First-principles data

Q: What does HSE06 hybrid DFT give for Rb<sub>3</sub>Bi<sub>2</sub>Cl<sub>6</sub>F<sub>3</sub> (P-3m1)?
A: The calculated electronic band gap is 4.15 eV.

Q: What does r²SCAN+U give for LiAlVF6 (P-31c)?
A: The effective mass of electrons is 0.62 mₑ.

Q: What does r2SCAN meta-GGA give for Rh3Pb2S2 (R-3m)?
A: The enthalpy of formation is -0.47 eV per atom.

Task: estimate the r2SCAN meta-GGA result for BaLa<sub>3</sub>Ru (C2/m).
Answer: plasma frequency 2.28 eV, rms band velocity at the Fermi level 2.63 ×10⁵ m/s, resistivity–mean free path product (ρλ) 26.8 ×10⁻¹⁶ Ω m², smallest principal plasma frequency 1.94 eV, ħω_p (max) 2.59 eV and product of resistivity and electron mean free path along the most favourable axis 21.5 ×10⁻¹⁶ Ω m²

Task: estimate the r²SCAN+U result for Ag<sub>3</sub>Fe(AsO<sub>4</sub>)<sub>2</sub> (C2/m).
Answer: antiferromagnetic ordering temperature 5.9 K, MFA critical temperature T<sub>c</sub> 35 K and Curie–Weiss temperature -41 K

Task: estimate the r²SCAN+U result for Mg<sub>2</sub>FeO<sub>3</sub> (P-1).
Answer: largest sphere-integrated spin magnetic moment 3.45 μB

Q: What does r2SCAN meta-GGA give for BaSr3Ca2 (Cmcm)?
A: The minimum Ba–Sr interatomic distance is 3.73 Å and the minimum Sr–Ca interatomic distance is 4.07 Å.

Task: estimate the r²SCAN+rVV10 result for (NH<sub>4</sub>)<sub>2</sub>TiP<sub>4</sub>O<sub>13</sub> (P-1).
Answer: calculated electronic band gap 3.47 eV